Q: What does WC give for a (110)-oriented surface of CaLa₃Pt₂ (Pmc2₁) (13.0 Å thick)?
A: The near-Fermi-level density of states (DOS, window half-width ≈ 0.2 eV) is 1.012 states/eV per atom.

Q: What does PBEsol give for Ba2ZnSn (P21/m)?
A: The bulk elastic modulus is 23 GPa.

Q: What does r²SCAN give for Mo₃GeSi₅ (Imm2)?
A: The heat of formation is -0.4 eV atom⁻¹.

Q: What does r²SCAN give for yttrium on the magnesium site (3-fold site) in hexagonal magnesium boron nitride (1-in-24 replacement)?
A: The lattice parameter along the a axis is 3.595 Å, the c is 15.80 Å, the ⟨d⟩ from the doped site to its 3 NNs is 2.187 Å and the volume change per atom is 2.113 %.

Task: estimate the LDA result for lithium on the silver site in Ba₂AgZn₃ (Fmmm) (1-in-4 replacement) (remark: doubtful: it includes the strain energy of another functional's geometry).
Answer: energy of substitution 0.6 eV

Task: estimate the HSE06 result for a (101̄0)-oriented surface of Cu₁₁Al (P6̄2m) (3.8 Å thick).
Answer: electron work function 4.3 eV

Task: estimate the HSE06 result for titanium on the lutetium site (7-fold site) in Lu₃TaO₇ (C222₁) (1-in-12 replacement).
Answer: energy of substitution 2.0 eV

Q: What does PBEsol give for a (112̄0)-oriented surface of Ti₂VC (P6₃/mmc) (4.4 Å thick)?
A: The electron work function is 3.6 eV.

Q: What does MS0 give for Ta2Ni5 (Ibam)?
A: The near-Fermi-level density of states (DOS, window half-width ≈ 0.4 eV) is 0.818 states/eV per atom.

Task: estimate the LDA result for VW2 (I4/mmm).
Answer: volume per atom 14 Å3/atom

Q: What does optB88-vdW give for a (010)-oriented surface of LiSnBr₃ (P2₁/m) (6.5 Å thick)?
A: The CBM depth below vacuum is 4.0 eV.

Q: What does PBEsol give for Fe₄ZnGa (C2/m)?
A: The min. internuclear distance is 2.419 Å.